DFT results

When Ag substituting for Cu (site 3 of 4) in MgY3Cu8 (Cm) (1 in 24) is calculated with PBEsol, the substitution energy is 0.08 eV.